DFT results

r2SCAN with semicore states run on InGaZnO₄ in the amorphous phase, O atom (bonded to 1 In, 2 Ga and 1 Zn at 1.88 to 2.14 Å), defect-free, quenched sample 8 (remark: such values missed their lab check; a learned potential made the glass) finished: ¹⁷O quadrupole coupling C_Q (eQV_zz/h) = -2.00 MHz
LAK on r2SCAN geometries run on In-Ga-Zn oxide (amorphous, 5:1:3 metal atomic ratio), O atom (bonded to 3 In; 3.85 Å from the defect) at an O vacancy (charge +2; the missing O was bonded to 3 In; nearest metals In at 2.3 Å, In at 2.6 Å, In at 2.6 Å, Zn at 2.9 Å and In at 2.9 Å) (remark: such values missed their lab check; a learned potential made the glass) finished: ¹⁷O quadrupole coupling C_Q (eQV_zz/h) = 5.93 MHz
r²SCAN run on In-Ga-Zn oxide (amorphous, 1:3:2 metal atomic ratio), O atom (bonded to 1 In, 1 Ga and 1 Zn; 2.87 Å from the defect) at interstitial H (charge +1; as a hydroxyl; nearest metals Ga at 2.5 Å, Ga at 2.6 Å, In at 2.9 Å, In at 3.3 Å and Zn at 3.5 Å) (remark: such values missed their lab check; a learned potential made the glass) finished: ¹⁷O quadrupole coupling C_Q (eQV_zz/h) = 5.47 MHz, quadrupolar asymmetry = 0.43
LAK on r2SCAN geometries run on In-Ga-Zn oxide (amorphous, 2:1:1 metal atomic ratio), O atom (bonded to 1 In, 2 Ga and 1 Zn; 3.09 Å from the defect) at interstitial H (charge +1; as a hydroxyl; nearest metals Zn at 2.3 Å, Zn at 2.3 Å, In at 2.6 Å, Ga at 2.8 Å and In at 3.0 Å) (remark: such values missed their lab check; a learned potential made the glass) finished: ¹⁷O quadrupole coupling C_Q (eQV_zz/h) = -3.17 MHz
HSE06 on r2SCAN geometries run on In-Ga-Zn oxide (amorphous, 1:1:4 metal atomic ratio), O atom (bonded to 1 In, 1 Ga and 1 Zn; 3.62 Å from the defect) at interstitial H (charge +1; as a hydroxyl; nearest metals Zn at 2.3 Å, Zn at 2.4 Å, Zn at 2.5 Å, Zn at 2.6 Å and In at 2.7 Å) (remark: such values missed their lab check; a learned potential made the glass) finished: ¹⁷O quadrupole coupling C_Q (eQV_zz/h) = 5.86 MHz
HSE06 on r2SCAN geometries run on amorphous In-Ga-Zn oxide (In:Ga:Zn = 3:1:2), O atom (bonded to 2 In and 1 Zn; to 2 In and 2 Zn without the defect; 2.79 Å from the defect) at an O vacancy holding one H (charge -1; as H on metal; the missing O was bonded to 2 In and 2 Zn; nearest metals In at 1.3 Å, In at 1.7 Å, In at 2.8 Å, Zn at 3.8 Å and Ga at 3.8 Å) (remark: such values missed their lab check; a learned potential made the glass; metals trap two of the electrons, and in HSE06 such forms are almost never as stable as charge +1) finished: ¹⁷O quadrupole coupling C_Q (eQV_zz/h) = 5.50 MHz